Calculated properties

Calculations on ordered W0.25Mo0.75TeS0.25Se0.75 in Pm with rev-vdW-DF2 yield a cell volume per atom of 23 Å³/atom.
With DFT-PBE, we obtain for CsKPdBr4 in Pmmm a formation energy per atom of -1.3 eV per atom.
With DFT-PBE, we obtain for chromium vanadate in I41md a lowest zone-center optical phonon frequency (negative if imaginary) of -134.2 cm-1.
Calculations on NiTeSe in P3m1 with DFT-PBEsol yield an electronic density of states near the Fermi level (within about 0.4 eV) of 0.479 states/eV per atom.
Calculations on ordered InAs0.4Sb0.6 in I-4m2 with DFT-PBE yield an a of 4.575 Å, a lattice constant c of 32.19 Å, a ρ of 5.369 g/cc, an average distance from each atom to its closest neighbor of 2.774 Å and a minimum distance between any two atoms of 2.726 Å.
With DFT-PBEsol, we obtain for a (010) slab of CrTiHfN3 in Imm2 (4.3 Å film) a net magnetization of 0.5 μ_B/atom.
With AM05, we obtain for the neutral V_N defect (next to 6 Zr) in HfZr2N3 in P-3m1 (24-atom cell) (remark: doubtful) an electronic density of states near the Fermi level (within about 0.4 eV) of 0.325 states/eV per atom.
Calculations on barium ditelluride in I4/mcm with rSCAN yield a calculated widest DOS gap near the Fermi level EF of 0.686 eV and a calculated energy gap between occupied and unoccupied states of 0.686 eV.